Al in place of one Rh atom 4.3 Å below the Al/Rh-terminated RhAl(110) surface was studied in rev-vdW-DF2 (remark: run without spin, though it may be magnetic), where its perpendicular height of aluminum measured from the outermost atoms of the clean surface equals -4.23 Å, its distance of Al from the ideal lattice position equals 0.11 Å, its interatomic distance between Al and the closest other Al equals 2.67 Å, its closest aluminum–rhodium contact distance equals 2.80 Å, its Bader charge of the aluminum atom equals 0.85 e and its maximum atomic displacement d_max in the host equals 0.15 Å.
a single aluminum solute atom on a substitutional site 2.1 Å below the (0001) surface of ruthenium was studied in rev-vdW-DF2, where its perpendicular height of aluminum measured from the outermost atoms of the clean surface equals -2.07 Å, its distance of Al from the ideal lattice position equals 0.01 Å, its closest aluminum–ruthenium contact distance equals 2.60 Å, its Bader charge of the aluminum atom equals 1.94 e and its maximum atomic displacement d_max in the host equals 0.03 Å.
Within rev-vdW-DF2, Al_Sc in ScSi(010) (Sc termination, depth 2.6 Å) (axes c < a < b) is found to have a perpendicular height of aluminum measured from the outermost atoms of the clean surface of -2.82 Å, a distance of Al from the ideal lattice position of 0.20 Å, a closest aluminum–silicon contact distance of 2.62 Å, a Bader charge of the aluminum atom of 1.10 e and a maximum atomic displacement d_max in the host of 0.11 Å.
Within rev-vdW-DF2, Al in place of one Si atom 3.5 Å below the Ni-terminated δ-Ni2Si(100) surface (axes b < a < c) is found to have a perpendicular height of aluminum measured from the outermost atoms of the clean surface of -3.61 Å, a distance of Al from the ideal lattice position of 0.10 Å, a closest aluminum–nickel contact distance of 2.35 Å, a Bader charge of the aluminum atom of 1.83 e and a maximum atomic displacement d_max in the host of 0.13 Å.
one Al atom filling a single Si vacancy in the top atomic layer of the Si-terminated (011) facet of IrSi (unit cell with b < a < c) was studied in rev-vdW-DF2, where its perpendicular height of aluminum measured from the outermost atoms of the clean surface equals 0.13 Å, its distance of Al from the ideal lattice position equals 0.17 Å, its closest aluminum–iridium contact distance equals 2.47 Å, its closest aluminum–silicon contact distance equals 2.62 Å, its Bader charge of the aluminum atom equals 1.69 e and its maximum atomic displacement d_max in the host equals 0.17 Å.
a substitutional aluminum impurity on a host site 4.0 Å below the stepped (321) face of molybdenum was studied in rev-vdW-DF2, where its perpendicular height of aluminum measured from the outermost atoms of the clean surface equals -4.03 Å, its distance of Al from the ideal lattice position equals 0.03 Å, its closest aluminum–molybdenum contact distance equals 2.73 Å, its Bader charge of the aluminum atom equals 0.96 e and its maximum atomic displacement d_max in the host equals 0.07 Å.
Within rev-vdW-DF2, a single aluminum solute atom on a substitutional site 2.5 Å below the (110) surface of copper is found to have a perpendicular height of aluminum measured from the outermost atoms of the clean surface of -2.46 Å, a distance of Al from the ideal lattice position of 0.01 Å, a closest aluminum–copper contact distance of 2.48 Å, a Bader charge of the aluminum atom of 1.57 e and a maximum atomic displacement d_max in the host of 0.03 Å.
a single aluminum solute atom on a substitutional site 2.2 Å below the (111) surface of rhodium was studied in rev-vdW-DF2, where its perpendicular height of aluminum measured from the outermost atoms of the clean surface equals -2.14 Å, its distance of Al from the ideal lattice position equals 0.02 Å, its closest aluminum–rhodium contact distance equals 2.62 Å, its Bader charge of the aluminum atom equals 2.03 e and its maximum atomic displacement d_max in the host equals 0.03 Å.